## AlGa₄Y [Pmma, #51]
r2SCAN meta-GGA results
colour parameter L*: 90
a* value: -1
b*: 0.00
chroma C*: 1

## La2NiGa2 [C2/m]
r2SCAN meta-GGA results
colour parameter L*: 77
a* value: 1
b*: -1
chroma C*: 1

## Nb12Sn3Te [Pmmm]
r2SCAN meta-GGA results
colour parameter L*: 80
a* value: 0.00
b*: 1
chroma C*: 1

## La3Pt4Sn4 [Immm]
r2SCAN meta-GGA results
colour parameter L*: 69
a* value: 0.00
b*: 3
chroma C*: 3

## CuPtBa₂ [P2₁/m, #11]
r2SCAN meta-GGA results
colour parameter L*: 70
a* value: 1
b*: 2
chroma C*: 3

## RuTc [P6̄m2, #187]
r2SCAN meta-GGA results
colour parameter L*: 85
a* value: 0.00
b*: -2
chroma C*: 2

## SrAg2Ga3 [Cmcm]
r2SCAN meta-GGA results
colour parameter L*: 84
a* value: -1
b*: -1
chroma C*: 2

## GaNiMg₄ [I4/mcm, #140]
r2SCAN meta-GGA results
colour parameter L*: 85
a* value: 3
b*: 0.00
chroma C*: 3

## Sc4CPSe2 [P2/m]
r2SCAN meta-GGA results
colour parameter L*: 68
a* value: -3
b*: 2
chroma C*: 3

## Ni₆ScAs₄ [P6̄m2, #187]
r2SCAN meta-GGA results
colour parameter L*: 73
a* value: 1
b*: 0.00
chroma C*: 1

## PtNi₇ [Fm3̄m, #225]
r2SCAN meta-GGA results
colour parameter L*: 87
a* value: -1
b*: -1
chroma C*: 1

## BiAu₂Ba₂Sb [P6̄m2, #187]
r2SCAN+rVV10 results
colour parameter L*: 76
a* value: -1
b*: 9
chroma C*: 9

## Ta₃In₂Se₆ [P6̄m2, #187]
r2SCAN+rVV10 results
colour parameter L*: 68
a* value: 0.00
b*: -8
chroma C*: 8

## Ba3Cu2Ga9 [Immm]
r2SCAN meta-GGA results
colour parameter L*: 82
a* value: 1
b*: 0.00
chroma C*: 1

## Ba2YPdO6 [Fm-3m]
r2SCAN meta-GGA results
colour parameter L*: 49
a* value: -1
b*: -12
chroma C*: 12

## AuCuCaSi₂ [I4̄m2, #119]
r2SCAN meta-GGA results
colour parameter L*: 68
a* value: 1
b*: -5
chroma C*: 5